First-principles data

Within GGA-PBEsol, Vac_Sn[0] in RuSn [#221] (32-atom cell) (remark: doubtful) is found to have a M_tot per cell of 0.229 μB and a largest local magnetic moment (spin contribution) of 0.015 μB.
Within r²SCAN, C_O (3-fold site) in M-YTaO4 (6.25% C) is found to have a M_tot per cell of 2 μB and a largest local magnetic moment (spin contribution) of 1.052 μB.
Within GGA-PBEsol, P_O (site 4 of 4) in haradaite (SrVSi2O7) (1 in 28) is found to have a M_tot per cell of 3 μB and a largest local magnetic moment (spin contribution) of 0.699 μB.
Hg_Ga in In3GaSe4 [#25] (1 in 4) was studied in LDA (remark: doubtful), where its M_tot per cell equals 0.000 μB and its largest local magnetic moment (spin contribution) equals 0.000 μB.
Within RS-DDH, Cl_O (2-fold site) in Rb3NaRu2O8 [#164] (1 in 24) is found to have a M_tot per cell of 13 μB and a largest local magnetic moment (spin contribution) of 1.378 μB.
Mg substituting for Li in a sheet of Li2PdI6 (1 in 8) was studied in r²SCAN+rVV10, where its M_tot per cell equals 1 μB and its largest local magnetic moment (spin contribution) equals 0.136 μB.
Within optPBE-vdW, Vac_S[0] (site 5 of 6) in Cd5Zn3S6Te2 [#160] (48-atom cell) is found to have a M_tot per cell of 0.005 μB and a largest local magnetic moment (spin contribution) of 0.001 μB.
Cl_i[0] in ZrSHCl [#160] (28-atom cell) was studied in DD-RSH-CAM (remark: doubtful), where its M_tot per cell equals 0.250 μB and its largest local magnetic moment (spin contribution) equals 0.079 μB.